Calculated properties

| formula | space group | case | method | remark | result | expt. |
|---|---|---|---|---|---|---|
| SnSi9 | No. 119 | on the lattice of GeSi9 | PET-OMAD-S (machine-learned potential) | - | shear modulus (Hill average) 41.22 GPa; Young's modulus (Hill average) 108.8 GPa; elastic constant C11 163.2 GPa; elastic constant C12 58.79 GPa; elastic constant C13 81.11 GPa; elastic constant C33 136.0 GPa | - |
| In3GaSb4 | No. 215 | - | SevenNet-0 (machine-learned potential) | - | shear modulus (Hill average) 12.49 GPa; Young's modulus (Hill average) 33.65 GPa; elastic constant C11 49.72 GPa; elastic constant C12 29.97 GPa; elastic constant C44 14.62 GPa; Poisson's ratio (Hill average) 0.347 | - |
| SnSi3C2Ge2 | No. 25 | - | PET-OMAD-S (machine-learned potential) | doubtful: it relaxed to a cell whose proportions differ from the given one's by over 8% | shear modulus (Hill average) 38.34 GPa; Young's modulus (Hill average) 102.8 GPa | - |
| wurtzite InAs | No. 186 | - | LDA | doubtful | shear modulus (Hill average) 25.73 GPa; Young's modulus (Hill average) 67.46 GPa; elastic constant C11 95.60 GPa; elastic constant C12 48.15 GPa; elastic constant C13 32.82 GPa; elastic constant C33 116.1 GPa | InAs (F-43m): shear modulus = 30.5 GPa (isotropic average), Young's modulus = 74 GPa |
| NaHgP | P63mc | - | PET-MAD-S 1.6 (machine-learned potential) | - | shear modulus (Hill average) 13.85 GPa; Young's modulus (Hill average) 35.93 GPa; elastic constant C11 93.38 GPa; elastic constant C12 32.57 GPa; elastic constant C13 4.99 GPa; elastic constant C33 35.25 GPa | - |
| LaYPt4Si4 | No. 65 | - | PET-OMAD-S (machine-learned potential) | - | shear modulus (Hill average) 31.30 GPa; Young's modulus (Hill average) 87.51 GPa; Poisson's ratio (Hill average) 0.398; longitudinal speed of sound in a polycrystal 4.212 km/s; transverse speed of sound in a polycrystal 1.735 km/s; elastic Debye temperature 223.5 K | - |
| Al4PAs3 | No. 25 | - | GGA-PBEsol | - | shear modulus (Hill average) 41.01 GPa; Young's modulus (Hill average) 104.2 GPa; Poisson's ratio (Hill average) 0.271; Vickers hardness (empirical estimate) 6.193 GPa; longitudinal speed of sound in a polycrystal 6.206 km/s | - |
| CrAuO2 | No. 166 | at 10 GPa | GGA-PBEsol | - | shear modulus (Hill average) 58.00 GPa; Young's modulus (Hill average) 160.6 GPa; elastic constant C11 319.5 GPa; elastic constant C12 139.9 GPa; elastic constant C13 186.2 GPa; elastic constant C33 497.5 GPa | - |
| Mg14InSb | P-6m2 | - | MACE-MPA-0 (machine-learned potential) | - | shear modulus (Hill average) 15.37 GPa; Young's modulus (Hill average) 40.82 GPa; elastic constant C11 59.65 GPa; elastic constant C12 28.70 GPa; elastic constant C13 28.07 GPa; elastic constant C33 66.57 GPa | - |
| CoCu2Al | No. 71 | - | PET-OMat-S (machine-learned potential) | - | shear modulus (Hill average) 37.54 GPa; Young's modulus (Hill average) 103.9 GPa; Poisson's ratio (Hill average) 0.384; longitudinal speed of sound in a polycrystal 5.188 km/s; transverse speed of sound in a polycrystal 2.250 km/s; elastic Debye temperature 331.2 K | - |
| Ru2GeSi | No. 31 | - | PET-OMat-S (machine-learned potential) | - | shear modulus (Hill average) 91.17 GPa; Young's modulus (Hill average) 236.7 GPa | - |
| zinc-blende GaAs | F-43m | - | r²SCAN | - | shear modulus (Hill average) 46.14 GPa; Young's modulus (Hill average) 114.2 GPa; elastic constant C11 116.1 GPa; elastic constant C12 50.94 GPa; elastic constant C44 58.24 GPa | shear modulus = 48.8 GPa (zincblende, isotropic polycrystal average), Young's modulus = 118 GPa, C11 = 118.77 GPa (β-ZnS type, single crystal, 298 K), C12 = 53.8 GPa (zincblende, 300 K, recommended value), C44 = 59.4 GPa (zincblende, single crystal, pure) |
| HfSc3N4 | Pm-3m | - | MACE-MPA-0 (machine-learned potential) | - | shear modulus (Hill average) 176.4 GPa; Young's modulus (Hill average) 418.8 GPa; elastic constant C11 446.2 GPa; elastic constant C12 111.2 GPa; elastic constant C44 182.6 GPa | - |
| TiNbRu4Al2 | No. 123 | - | PET-OMat-S (machine-learned potential) | - | shear modulus (Hill average) 97.49 GPa; Young's modulus (Hill average) 253.8 GPa; elastic constant C11 342.7 GPa; elastic constant C12 150.2 GPa; elastic constant C13 145.5 GPa; elastic constant C33 349.1 GPa | - |
| YNbO4 | Cmmm | - | SevenNet-0 (machine-learned potential) | - | shear modulus (Hill average) 56.11 GPa; Young's modulus (Hill average) 150.3 GPa; Poisson's ratio (Hill average) 0.339; longitudinal speed of sound in a polycrystal 6.851 km/s; transverse speed of sound in a polycrystal 3.378 km/s; elastic Debye temperature 470.4 K | - |
| AgCo2Ni | I4/mmm | - | SevenNet-l3i5 (machine-learned potential) | - | shear modulus (Hill average) 65.18 GPa; Young's modulus (Hill average) 174.6 GPa; elastic constant C11 236.2 GPa; elastic constant C12 179.3 GPa; elastic constant C13 145.0 GPa; elastic constant C33 227.2 GPa | - |